First-principles data

crystal  space group  system  theory  remark  result
NiCu$_6$(1 0 0)  #12  4.1-Å-thick slab  GGA-PBEsol  -  surface energy 1.84 J/m²
Be$_2$GaTi$_3$(10$\bar{1}$0)  #164  14.6-Å-thick slab  GGA-PBEsol  -  mean distance to the nearest neighbour 2.460 Å; distance between the film's outermost nuclei 13.36 Å; shortest distance between two atoms 2.330 Å
TaMoSeS$_3$  -  two-dimensional (2D) nanosheet  LDA  -  density of states within about 0.4 eV of the Fermi level 0.549 states/eV per atom; energy of mixing from TaMoSe4 and TaMoS4 as such sheets 7.343 meV/atom
RuNi2Si6  P-3m1  (10-10) surface, 6.7 Å film  BLYP  doubtful: it includes the strain energy of another functional's geometry  surface energy 0.81 J/m²
CdZnSeTe(11$\bar{2}$0)  #160  10.9-Å-thick slab  r²SCAN  -  electron affinity 4.00 eV
α-quartz SiO2  P3221  neutral Cu interstitial, 27-atom cell, O-rich  GGA-PBEsol  -  defect formation energy 4.46 eV
CoNiGeSi  #4  -  GGA-PBEsol  doubtful: it includes the strain energy of another functional's geometry  energy of formation -0.42 eV per atom
LiAlS2  R3m  (11-20) surface, 9.5 Å film  PBE+D3(BJ)  -  electron affinity 3.95 eV
hexagonal TiB$_2$  -  -  GGA-PBEsol  -  density of states within about 0.4 eV of the Fermi level 0.129 states/eV per atom; Drude plasma energy (mean over directions) 3.611 eV; Drude plasma energy (in the basal plane) 3.695 eV; Drude plasma energy (along c) 3.438 eV; resistivity times mean free path, ρλ (mean over directions) 22.39 10⁻¹⁶ Ω m²; resistivity times mean free path, ρλ (in the basal plane) 20.79 10⁻¹⁶ Ω m²
ZnSiN$_2$  #156  neutral missing nitrogen atom (next to 3 Si and 1 Zn), pure-element reservoirs, 36-atom supercell  GGA-PBE  -  defect formation energy 4.38 eV
graphite (C)  #194  neutral lattice vacancy (site 2 of 2), 36-atom simulation cell  rev-vdW-DF2  doubtful: the moment doesn't fit the electron count, so bands are partly filled on this k-mesh  net spin moment of the cell 1.463 μB; largest spin moment on one atom 0.222 μB
TiIn$_3$O$_6$  #146  -  SevenNet-0 (machine-learned potential)  -  shear modulus (Hill average) 44.12 GPa; Young's modulus (Hill average) 119.0 GPa; highest zone-centre vibration of the computed cell 505.8 cm⁻¹; energy of mixing from In2O3 and Ti2O3 in the R-3c structure 11.27 meV/atom